| Formula | Space group | Case | Method | Remark | Result |
|---|---|---|---|---|---|
| MoSi2 (molybdenum disilicide) | I4/mmm, No. 139 | (001) cleavage with Se replacing Si atoms at the fracture plane, C11b structure, 2.44 Se per nm² or 1 per 4 primitive cells of the plane, charge-neutral cell, cleaved between atomic planes 1.33 Å apart, Si-terminated on both sides | DFT-r2SCAN | not checked against measurements | change in unrelaxed cleavage energy per Se atom with respect to the pristine crystal -2.77 eV; maximum traction under rigid separation 29.7 GPa; relative change in cohesive strength (peak traction) vs. the pure crystal -16.1 % |
| Cu | Fm-3m | cleavage through a sheet of Se on Cu sites in the (100) plane, 3.92 Se per nm² or 1 per 4 primitive cells of the plane, neutral cell, cut between atomic planes 1.79 Å apart | RPBE on rescaled r2SCAN geometries | not checked against measurements | change in unrelaxed cleavage energy per Se atom with respect to the pristine crystal -1.27 eV; maximum traction under rigid separation (estimated at the r2SCAN peak-traction opening) 13.1 GPa; estimated change in peak cohesive stress (σ_max − σ_max,pure)/σ_max,pure at the r2SCAN peak-traction opening -28.3 % |